First-principles data

half-Heusler ZrCoSb (space group F-43m, No. 216) by DFT (r2SCAN) -> electron effective mass 1.66 electron masses
α-quartz silica (space group P3221, No. 154), under uniaxial strain of +2% in the [0001] direction by PW91 -> electron effective mass 0.51 electron masses; vs measured: SiO2 (amorphous): electron mass = 0.5 m_e (film, tunnelling effective mass, thermally grown thin oxide, Fowler-Nordheim tunnelling)
InGa3SeS3 (space group P3m1, No. 156) by r2SCAN+D3(BJ) -> electron effective mass 0.19 electron masses
ZrSiC2 (space group P63mc, No. 186), ε_biax = +1.5% in the (0001) plane, all other strains zero by DFT (LDA) -> electron effective mass 0.50 electron masses
GaAl3P3As (space group Cm, No. 8), ε_biax = +2% in the (001) plane, all other strains zero by DFT (PBEsol) -> electron effective mass 0.40 electron masses
GeZnO2 (space group P3m1, No. 156) by DFT (r2SCAN) -> electron effective mass 0.34 electron masses
LiCaCrF6 (space group P-31c, No. 163) by DFT (PBEsol) (remark: doubtful) -> electron effective mass 5.65 electron masses
W3MoO12 (space group I4mm, No. 107), +1.2% isotropic strain within the (001) plane by PW91 (remark: doubtful: the gap is so narrow that the bands may be inverted) -> electron effective mass 0.22 electron masses
Cd3In2GeO8 (space group Cm, No. 8) by PW91 -> electron effective mass 0.12 electron masses
HfZrSnO6 (space group P3m1, No. 156) by DFT (PBE) -> electron effective mass 0.68 electron masses
In3AlN4 (space group Pm, No. 6), +1.5% isotropic strain within the (100) plane by DFT (PBEsol) -> electron effective mass 0.06 electron masses
YSc2InN4 (space group P2/m, No. 10), under uniaxial strain of +0.5% in the [001] direction by DFT (PBEsol) -> electron effective mass 0.28 electron masses
NbNO (space group I41md, No. 109), under an applied pressure of 4 GPa by DFT (PBE) -> electron effective mass 0.37 electron masses
Sr2ZrTiO6 (space group Pmm2, No. 25) by DFT (PBE) (remark: doubtful) -> electron effective mass 0.96 electron masses
WMoO6 (space group Cmm2, No. 35), ε = +2% along [100], all other strain components zero by vdW-DF-C09 (remark: doubtful) -> electron effective mass 0.45 electron masses
rock-salt magnesium sulfide (space group Fm-3m, No. 225), +5.4% shear, axes [001] and [110] by optB88-vdW -> electron effective mass 0.35 electron masses
Zn6SnO8 (space group Fm-3m, No. 225) by DFT (r2SCAN) -> electron effective mass 0.23 electron masses
anatase titanium dioxide, -2% isotropic strain within the (110) plane by r2SCAN+rVV10 -> electron effective mass 0.59 electron masses; vs measured: unstrained TiO2 (anatase, I41/amd): electron mass = 1 m_e (approximate)
Sc5SbSe9, nanosheet by DFT (PBEsol) -> electron effective mass 0.60 electron masses
SrLa3As3S (space group P-6m2) by DFT (PBEsol) -> electron effective mass 0.91 electron masses
NaLiS (space group P63/mmc) by DFT (PBE) -> electron effective mass 0.30 electron masses
ScAl2BN4 (space group Pm, No. 6), with the lattice vectors of GaAl2BN4 by DFT (PBE) -> electron effective mass 0.74 electron masses
tetragonal yttrium oxychloride by rev-vdW-DF2 -> electron effective mass 0.54 electron masses
bismuth selenide (space group Pnma, No. 62) by DFT (PBEsol) -> electron effective mass 0.27 electron masses; vs measured: Bi2Se3 (trigonal, R-3m): electron mass = 0.15 m_e (density-of-states)
14H-silicon carbide, -0.8% isotropic strain within the (0001) plane by PBE+D3(BJ) -> electron effective mass 0.48 electron masses; vs measured: unstrained SiC (α, P63mc): electron mass = 0.6 m_e (averaged effective mass)
orthorhombic calcium fluoride, ε = -3% along [010], all other strain components zero by PBEsol+D3(BJ) -> electron effective mass 0.74 electron masses
Cs2ScTlCl6 (space group Fm-3m, No. 225) by DFT (PBE) (remark: doubtful) -> electron effective mass 1.82 electron masses
Mo4SSe7 (space group Pm, No. 6), -1.5% isotropic strain within the (001) plane by GFN1-xTB (tight binding) (remark: doubtful: it relaxed to a cell whose proportions differ from the given one's by over 8%) -> electron effective mass 1.03 electron masses
Pb2HfSnO6 (space group Fm-3m, No. 225) by DFT (PBEsol) -> electron effective mass 0.28 electron masses
germanium monosulfide, nanosheet, in-plane uniaxial ε = +1.6%, ⊥ shortest lattice translation by DFT (LDA) -> electron effective mass 0.18 electron masses
Sb2WO6 (space group Aea2, No. 41), ε_biax = +2% in the (010) plane, all other strains zero by DFT (PBEsol) (remark: doubtful) -> electron effective mass 2.03 electron masses
SrSnBr4 (space group P4/nmm, No. 129) by r2SCAN+rVV10 -> electron effective mass 0.57 electron masses